Computed values

compound & space group & system & method & remark & result \\
\hline
monoclinic HfO$_2$ & - & defect pair of Al replacing Hf and Y replacing Hf, in the q = -2 charge state & r2SCAN meta-GGA & such values missed their lab check & O 1s initial-state CLS (binding-energy scale, perfect-crystal reference) of one atom at a distance of 0.8 Å from the defect centre -1.11 eV; O 1s initial-state CLS (binding-energy scale, perfect-crystal reference) of one atom at a distance of 2.2 Å from the defect centre -0.55 eV; O 1s initial-state CLS (binding-energy scale, perfect-crystal reference) of one atom at a distance of 2.3 Å from the defect centre -0.61 eV; O 1s initial-state CLS (binding-energy scale, perfect-crystal reference) of one atom at a distance of 2.5 Å from the defect centre -0.56 eV; O 1s initial-state CLS (binding-energy scale, perfect-crystal reference) of one atom at a distance of 3.0 Å from the defect centre -0.46 eV; oxygen 1s initial-state core-level shift (CLS) in binding energy with respect to the pristine crystal, for the one atom with the lower value among 2 inequivalent types 3.1 Å from the center of the defect -0.76 eV \\
α-Al2O3 & R-3c & Y on Al's site next to Y on Al's site, charge 0 & r2SCAN meta-GGA & such values missed their lab check & O 1s initial-state CLS (binding-energy scale, perfect-crystal reference) of one atom at a distance of 1.2 Å from the defect centre -0.53 eV; O 1s initial-state CLS (binding-energy scale, perfect-crystal reference) of one atom at a distance of 1.9 Å from the defect centre 0.02 eV; O 1s initial-state CLS (binding-energy scale, perfect-crystal reference) of one atom at a distance of 2.1 Å from the defect centre -0.10 eV; O 1s initial-state CLS (binding-energy scale, perfect-crystal reference) of one atom at a distance of 2.6 Å from the defect centre -0.29 eV; oxygen 1s initial-state core-level shift (CLS) in binding energy with respect to the pristine crystal, for the one atom with the lower value among 2 inequivalent types 2.9 Å from the center of the defect -0.43 eV; average initial-state O 1s core-level shift (CLS, binding-energy scale) from pristine bulk for 2 atoms in the shell 2.9 Å from the defect center, higher in value of the shell's 2 environments -0.33 eV \\
sinoite (Si$_2$N$_2$O) & - & Ge replacing Si, in the q = -2 charge state & r2SCAN meta-GGA & such values missed their lab check; metastable, as the same atoms form a lower defect & O 1s initial-state CLS (binding-energy scale, perfect-crystal reference) of one atom at a distance of 3.8 Å from the defect centre -0.98 eV \\
A-type La$_2$O$_3$ & - & defect pair of Si replacing La and Si replacing La, in the q = 0 charge state & r2SCAN meta-GGA & such values missed their lab check & O 1s initial-state CLS (binding-energy scale, perfect-crystal reference) of one atom at a distance of 4.4 Å from the defect centre -0.42 eV; O 1s initial-state CLS (binding-energy scale, perfect-crystal reference) of one atom at a distance of 4.5 Å from the defect centre -0.35 eV; O 1s initial-state CLS (binding-energy scale, perfect-crystal reference) of one atom at a distance of 5.7 Å from the defect centre -0.37 eV \\
bixbyite In$_2$O$_3$ & Ia-3 & defect pair of Ga replacing In and Si replacing In, q = +1, 6-fold coordinated In site, host In–O bond lengths 2.13–2.23 Å & r2SCAN meta-GGA & such values missed their lab check & O 1s initial-state CLS (binding-energy scale, perfect-crystal reference) of one atom at a distance of 2.9 Å from the defect centre 0.11 eV; O 1s initial-state CLS (binding-energy scale, perfect-crystal reference) of one atom at a distance of 3.3 Å from the defect centre 0.63 eV; oxygen 1s initial-state core-level shift (CLS) in binding energy with respect to the pristine crystal, for the one atom with the lower value among 2 inequivalent types 3.5 Å from the center of the defect 0.24 eV; initial-state ΔE$_B$(O 1s) w.r.t. perfect crystal (one atom at r = 3.5 Å from defect center, higher-valued of 2 site types at this r) 0.52 eV; O 1s initial-state CLS (binding-energy scale, perfect-crystal reference) of one atom at a distance of 3.9 Å from the defect centre 0.54 eV; O 1s initial-state CLS (binding-energy scale, perfect-crystal reference) of one atom at a distance of 4.3 Å from the defect centre -0.41 eV \\
rutile TiO$_2$ & P4$_2$/mnm & defect pair of Mg replacing Ti and interstitial H, in the q = -1 charge state & r2SCAN meta-GGA & such values missed their lab check & initial-state ΔE$_B$(O 1s) w.r.t. perfect crystal (one atom at r = 2.8 Å from defect center, higher-valued of 2 site types at this r) 0.00 eV; O 1s initial-state CLS (binding-energy scale, perfect-crystal reference) of one atom at a distance of 3.0 Å from the defect centre 0.01 eV; O 1s initial-state CLS (binding-energy scale, perfect-crystal reference) of one atom at a distance of 3.1 Å from the defect centre -0.31 eV; O 1s initial-state CLS (binding-energy scale, perfect-crystal reference) of one atom at a distance of 3.5 Å from the defect centre -0.03 eV \\
α-quartz SiO$_2$ & P3$_2$21 & defect pair of Mg replacing Si and interstitial Cu, in the q = -1 charge state & r2SCAN meta-GGA & such values missed their lab check & O 1s initial-state CLS (binding-energy scale, perfect-crystal reference) of one atom at a distance of 3.3 Å from the defect centre 0.49 eV; Si 2p initial-state CLS (binding-energy scale, perfect-crystal reference) of one atom at a distance of 3.5 Å from the defect centre -1.80 eV; O 1s initial-state CLS (binding-energy scale, perfect-crystal reference) of one atom at a distance of 3.5 Å from the defect centre -0.16 eV; O 1s initial-state CLS (binding-energy scale, perfect-crystal reference) of one atom at a distance of 3.7 Å from the defect centre -0.85 eV; Si 2p initial-state CLS (binding-energy scale, perfect-crystal reference) of one atom at a distance of 3.8 Å from the defect centre -1.83 eV; Si 2p initial-state CLS (binding-energy scale, perfect-crystal reference) of one atom at a distance of 4.1 Å from the defect centre -0.20 eV \\
HfZrO$_4$ & Pc & defect pair of Ta replacing Hf and Y replacing Hf, polar orthorhombic phase, alternating Hf/Zr (001) layers, charge state 0 & r2SCAN meta-GGA & such values missed their lab check & O 1s initial-state CLS (binding-energy scale, perfect-crystal reference) of one atom at a distance of 4.0 Å from the defect centre -0.16 eV \\